Simulation summary

HISS run on monoclinic hafnium dioxide (P2_1/c), Mo-for-Hf substitution (Mo_Hf), total spin moment of 1 μB in the -3 charge state and 0 μB in the -4 charge state, with a metastable structure in the -3 charge state (remark: one charge is never the lowest (negative U); such values missed their lab check) finished: ΔE_rel at q = -3, initial geometry q = -4 = 1.05 eV, HR factor, q = -3, starting at the q = -4 geometry = 35, effective harmonic phonon energy of the q = -3 potential energy curve in the -3/-4 configuration coordinate diagram = 24 meV, ΔE_rel at q = -4, initial geometry q = -3 = 1.01 eV, HR factor, q = -4, starting at the q = -3 geometry = 30, effective harmonic phonon energy of the q = -4 potential energy curve in the -3/-4 configuration coordinate diagram = 27 meV
r2SCAN run on diamond cubic Si (Fd-3m), interstitial Nb, net spin 1 μB at charge 0 and 0 μB at charge -1 (remark: such values missed their lab check) finished: ΔE_rel at q = 0, initial geometry q = -1 = 0.06 eV, HR factor, q = 0, starting at the q = -1 geometry = 2.6, effective harmonic phonon energy of the q = 0 potential energy curve in the 0/-1 configuration coordinate diagram = 25 meV, ΔE_rel at q = -1, initial geometry q = 0 = 0.06 eV, HR factor, q = -1, starting at the q = 0 geometry = 2.3, effective harmonic phonon energy of the q = -1 potential energy curve in the 0/-1 configuration coordinate diagram = 26 meV
r2SCAN run on low quartz (silicon dioxide), Cu interstitial (Cu_i), net spin moment: 0 μB for charge +1, 1 μB for charge 0 (remark: one charge is never the lowest (negative U); such values missed their lab check) finished: ΔE_rel at q = +1, initial geometry q = 0 = 2.81 eV
r2SCAN run on wurtzite gallium(III) nitride (P6_3mc), Sb-for-Ga substitution (Sb_Ga), net spin moment: 0 μB for charge +2, 1 μB for charge +1 (remark: such values missed their lab check) finished: ΔE_rel at q = +2, initial geometry q = +1 = 0.72 eV, HR factor, q = +2, starting at the q = +1 geometry = 10, effective harmonic phonon energy of the q = +2 potential energy curve in the +2/+1 configuration coordinate diagram = 67 meV, effective harmonic phonon energy of the q = +1 potential energy curve in the +2/+1 configuration coordinate diagram = 53 meV, emission bandwidth at 0 K for hole capture by a center of charge +1 = 0.53 eV
r2SCAN run on m-zirconium oxide, W-for-Zr substitution (W_Zr), net spin moment: 1 μB for charge +1, 2 μB for charge 0 (remark: such values missed their lab check) finished: ΔE_rel at q = +1, initial geometry q = 0 = 0.86 eV, HR factor, q = +1, starting at the q = 0 geometry = 15, effective harmonic phonon energy of the q = +1 potential energy curve in the +1/0 configuration coordinate diagram = 48 meV, ΔE_rel at q = 0, initial geometry q = +1 = 0.84 eV, HR factor, q = 0, starting at the q = +1 geometry = 16, effective harmonic phonon energy of the q = 0 potential energy curve in the +1/0 configuration coordinate diagram = 46 meV
HSE06 run on beta-trisilicon tetranitride, H-O pair (H_i–O_i), total spin moment of 1 μB in the -2 charge state and 0 μB in the -3 charge state, with a metastable structure in the -2 charge state (remark: one charge is never the lowest (negative U); the pair isn't bound at some charges; such values missed their lab check) finished: ΔE_rel at q = -2, initial geometry q = -3 = 1.27 eV, HR factor, q = -2, starting at the q = -3 geometry = 20, effective harmonic phonon energy of the q = -2 potential energy curve in the -2/-3 configuration coordinate diagram = 57 meV, ΔE_rel at q = -3, initial geometry q = -2 = 1.74 eV, HR factor, q = -3, starting at the q = -2 geometry = 21, effective harmonic phonon energy of the q = -3 potential energy curve in the -2/-3 configuration coordinate diagram = 77 meV
r2SCAN run on 4H-SiC (P63mc), Be on C's site, on the quasi-cubic site of C, net spin 1 μB at charge -1 and 0 μB at charge -2 (remark: the same atoms are lower as another defect; such values missed their lab check) finished: ΔE_rel at q = -1, initial geometry q = -2 = 0.40 eV, HR factor, q = -1, starting at the q = -2 geometry = 6.6, effective harmonic phonon energy of the q = -1 potential energy curve in the -1/-2 configuration coordinate diagram = 53 meV, ΔE_rel at q = -2, initial geometry q = -1 = 0.38 eV, HR factor, q = -2, starting at the q = -1 geometry = 6.4, effective harmonic phonon energy of the q = -2 potential energy curve in the -1/-2 configuration coordinate diagram = 51 meV